Task: estimate the r²SCAN+rVV10 result for a single antimony adatom at the B-type step edge, with its triangular microfacet, on hafnium (0001) (remark: the slab's magnetism may be an artefact).
Answer: energy at the step's foot relative to the terrace -0.822 eV

Q: What does r²SCAN+rVV10 give for a single Pd adatom at a close-packed step of Ta(110) (remark: the program warned about an electronic state; the slab's magnetism may be an artefact)?
A: The energy at the step's foot relative to the terrace is -0.433 eV.

Q: What does PBEsol give for a single Ru adatom at a B step (with a triangular microfacet) of Mg(0001) (remark: the adatom is metastable, as it's lower once it enters or rearranges the surface; functionals disagree on its spin)?
A: The energy at the step's foot relative to the terrace is -1.502 eV.

Q: What does r²SCAN+rVV10 give for a single Au adatom at an A step (with a square microfacet) of Ti(0001)?
A: The energy at the step's foot relative to the terrace is -0.630 eV.

Q: What does r²SCAN+rVV10 give for a single Pt adatom at a close-packed step of Ni(100)?
A: The energy at the step's foot relative to the terrace is -0.416 eV.

Task: estimate the PBEsol result for a single Ta adatom at an A step (with a square microfacet) of Pt(111) (remark: the adatom is metastable, as it's lower once it enters or rearranges the surface).
Answer: energy at the step's foot relative to the terrace -1.766 eV

Task: estimate the r²SCAN+rVV10 result for an isolated In adatom at the A-type step (square microfacet) of Au(111).
Answer: energy at the step's foot relative to the terrace -0.561 eV

Task: estimate the PBEsol result for an isolated Pd adatom at the A-type step (square microfacet) of Al(111) (remark: the adatom is metastable, as it's lower once it enters or rearranges the surface).
Answer: energy at the step's foot relative to the terrace -1.005 eV

Q: What does PBEsol give for a Sn monomer at a close-packed step on W(110)?
A: The energy at the step's foot relative to the terrace is -0.675 eV.

Task: estimate the PBEsol result for an isolated Sb adatom at the A-type step (square microfacet) of Ru(0001).
Answer: energy at the step's foot relative to the terrace -1.104 eV

Task: estimate the RPBE result for an isolated In adatom at the A-type step (square microfacet) of Ir(111).
Answer: energy at the step's foot relative to the terrace -0.893 eV

Task: estimate the RPBE result for a Hf monomer at a close-packed step on Nb(110) (remark: the slab's magnetism may be an artefact).
Answer: energy at the step's foot relative to the terrace -1.143 eV